Calculated properties

Q: What does ωB97X-D3(BJ) give for the transition state of the gas-phase ligand metathesis of SiH₂F₂ with AlH₃ yielding SiH₃F and AlH₂F (reaction path with 2S+1 = 1)?
A: The d(Si–F) of the breaking bond is 1.90 Å, the Mayer bond order of the scissile silicon–fluorine bond is 0.50, the d(Al–H) of the breaking bond is 1.73 Å, the Mayer bond order of the scissile aluminum–hydrogen bond is 0.41, the incipient Si–H bond distance is 1.65 Å and the Mayer bond order of the forming Si-H bond is 0.53.

Task: estimate the ωB97X-D3(BJ) result for the gas-phase ligand exchange SiF4 + BCl3 → SiClF3 + BCl2F.
Answer: Si–F bond distance (reacting bond, first reactant) 1.57 Å, Mayer bond order (MBO) of the reactive Si–F bond in the first reactant 1.20, Hirshfeld charge q_Si in reactant 1 0.69 e, second reactant's reacting B–Cl bond length 1.74 Å, Mayer bond order (MBO) of the reactive B–Cl bond in the second reactant 1.33 and q(B) (Hirshfeld, second reactant) 0.16 e